- SrNiGeSi2 (space group I4mm): r2SCAN interband imaginary permittivity ε″ at 0.5 eV 72, interband imaginary permittivity ε″ at 0.75 eV 37, interband imaginary permittivity ε″ at 1 eV 38, interband imaginary permittivity ε″ at 1.25 eV 21, interband imaginary permittivity ε″ at 1.5 eV 15, interband imaginary permittivity ε″ at 2 eV 17
- LaPaV$_{2}$O$_{8}$ (space group I$\bar{4}$, tetragonal): r2SCAN magnetic moment on the protactinium atom 0.18 Bohr magnetons
- ZrNbPt$_{4}$ (space group C2/m, monoclinic): r2SCAN CIELAB lightness L* 75, a* value -1, CIELAB yellow-blue coordinate b* -4, metric chroma C*$_{ab}$ 4
- La$_{8}$AsTe$_{4}$S$_{3}$ (space group R$\bar{3}$m, rhombohedral): r2SCAN+rVV10 S 3p partial density of states at the Fermi level per eV per S atom 0.030
- Tl$_{2}$AuSbBr$_{6}$ (space group P1, triclinic): r2SCAN+rVV10 DOS-weighted average of E − E$_{VBM}$ over occupied Sb 5s states -7.66 eV, Sb 5p orbital occupancy per atom 2.2, Br 4p orbital occupancy per atom 5.3, DOS-weighted average of E − E$_{VBM}$ over occupied Br 4p states -2.30 eV
- Zr6ON2 (space group Pnnm): r2SCAN average atomic basin volume of zirconium from Bader analysis 18.1 Å³, average atomic basin volume of oxygen from Bader analysis 10.8 Å³, average atomic basin volume of nitrogen from Bader analysis 12.3 Å³
- Sc$_{7}$Zr (space group Pmm2, orthorhombic): r2SCAN first-neighbor distance r(Sc–Zr) 3.19 Å, distance between nearest scandium atoms 3.20 Å
- Cm$_{2}$PoS$_{2}$ (space group P$\bar{3}$m1, trigonal): r2SCAN+rVV10 shifted to the HSE06 gap refractive index extrapolated to infinite wavelength 2.78, ε$_{∞}$ 7.72, refractive index n (λ = 589 nm) 3.04, Δn(λ → ∞) 0.002, birefringence Δn at 589 nm 0.010, direct absorption onset at α = 1 μm⁻¹ 2.88 eV